vdW-DF2 predicts that a (11-20) surface slab of BaPdAs (barium palladium arsenide) (thickness ~9 Å, Co replacing the outermost Pd atoms) has a magnetic moment of 0.3 μ_B/atom.
PBEsol+SOC predicts that Co4Pt intermetallic in #87 has a magnetic moment of 1.4 μ_B/atom.
DFT (PBEsol) predicts that HoPdBi in F-43m has a magnetic moment of 1.2 μ_B/atom.
HSE06 hybrid DFT gives the (10-10) face of Ta2Mn3Si (tantalum manganese silicide) in #194 (slab thickness = 8.3 Å) (remark: doubtful: the cells may be in different spin or electronic states, so their differences needn't come from the stated change) a magnetic moment of 1.1 μ_B/atom.